DFT results

amorphous HfO₂ with 6.7×10¹⁴ OH/cm², H2O adsorbed on a full inhibitor layer of bis(dimethylamino)dimethylsilane (bound by SiMe2(NMe2)2 + H* → SiC4H12N* + C2H7N; 1.7 per nm²), 1.19 nm² periodic slab model
functional: HSE06-D3(BJ)//r2SCAN+rVV10
remark: r2SCAN+rVV10 missed its lab check on layers' densities and losses; one patch of a glass that a learned potential made
E_ads of the molecule (negative = bound): -0.60 eV

MgCl₂(10-14) facet, reaction Mg* + TMEDA(g) → Mg(TMEDA)* (TMEDA = tetramethylethylenediamine) at a top Mg atom (originally bonded to 5 Cl), in-plane supercell area: 1.56 nm2
functional: r2SCAN+rVV10
remark: not checked against measurements
reaction energy for uptake of the ligand: -1.63 eV

β-Si₃N₄(0001) with 6.0 NH₂/nm² and 6.0 NH/nm², band of the twist of NH2 bonded to two Si (mixed with the Mo-N stretch of N bonded to Mo and Si; Si-N stretch of N bonded to Mo and Si; the lower in wavenumber of 2 such; one mode per cell) at the reacting site after the step N-H* + MoF6 → N-MoF5* + HF, slab model with a cell area of 1.5 nm²
functional: r2SCAN+rVV10
remark: not checked against measurements; the product may have lower forms
IR intensity per cell with the field normal to the surface: 190 km/mol

reaction CH₂C(C)CH* + O* → CH₂C(C)C* + OH* on the Ru(10-15) surface
functional: harmonic transition-state theory on RPBE//rev-vdW-DF2
log10 k_fwd (s⁻¹ per site, unit coverages) at 200 °C: -3.9
log10 k_fwd (s⁻¹ per site, unit coverages) at 300 °C: -0.9
log10 k_fwd (s⁻¹ per site, unit coverages) at 400 °C: 1.3
common logarithm of the rate constant of the back reaction in s⁻¹ per site, at 300 °C and unit coverages: 1.4

Ce-doped tetragonal Hf₀.₅Zr₀.₅O₂ (P42/nmc) with 6.25% of the cation sites substituted, coherent with the (111) plane of the polar phase at +1% biaxial strain, in its own most stable orientation, one SQS supercell (Hf₁₅Zr₁₅Ce₂O₆₄)
functional: DFT (PBEsol)
remark: not checked against measurements
mean optical dielectric constant: 5.53

gaseous IrOBr, name: bromooxoiridium
functional: CCSD(T)//ωB97X-D3(BJ)
remark: not checked against measurements; spin-contaminated
ionization energy without geometry relaxation: 9.86 eV
IP_ad: 9.86 eV
vertical EA: 2.35 eV

Br substituting for one Si atom at a depth of 1.5 Å in Si-terminated CoSi₂(111)
functional: BEEF-vdW on rescaled rev-vdW-DF2 geometries
remark: the same calculation in rev-vdW-DF2 missed its lab check on pure metals; the thin clean slab is slightly more stable with its upper planes slid; metastable, as the impurity lies over 1 eV lower away from the site
substitution energy ΔE_sub (Br source: HBr gas minus 0.5 H₂, Si sink: solid Si): 3.45 eV
impurity segregation energy, E(this site) − E(same site type 6.1 Å deep): 0.03 eV

YCl₂⁻ formation by electron attachment to gas-phase YHCl₂ with loss of a neutral hydrogen atom
functional: r2SCAN-D4//ωB97X-D3(BJ)
remark: not checked against measurements
thermodynamic energy threshold E_thr at 0 K: 1.74 eV

e + N₂O → N + NO+ + 2e (dissociative ionization, gas phase), parent molecule: nitrous oxide
functional: B2GP-PLYP-D3(BJ)//ωB97X-D3(BJ)
remark: this method's mean absolute error is over its lab check's limit
thermodynamic energy threshold E_thr at 0 K: 14.28 eV

pristine Mo(110), one impact of a neutral 25 eV H atom, normal impact on a slab at 0 K, aimed 0.1 Å away from the topmost Mo, with a top Mo atom 0.10 Å off the incident axis and another Mo, 2.1 Å deep, 1.47 Å off it, taken when the force acting on the projectile is strongest
functional: DFT (r2SCAN)
remark: not checked against measurements; one trajectory, not a mean; leaves out the loss to the electrons, which may be larger
P.E. w.r.t. the resting slab and a non-interacting projectile: 24.62 eV

gaseous NbI5, name: niobium pentaiodide
functional: ωB97M-V without VV10//ωB97X-D3(BJ)
remark: not checked against measurements
α_iso (static, electronic): 35.2 Å³

bond scission of adsorbed AlHF that gives AlF* and H* on rhodium (111)
functional: harmonic transition-state theory on r2SCAN+rVV10//rev-vdW-DF2
remark: the same calculation in rev-vdW-DF2 missed its lab check on barriers; a bond is so stretched that an adsorbate may be little more than its pieces; the slab's lower magnetic state isn't used
log10 k_fwd (s⁻¹) at 200 °C: 13.0
log10 k_fwd (s⁻¹) at 300 °C: 13.0
log10 k_fwd (s⁻¹) at 400 °C: 13.1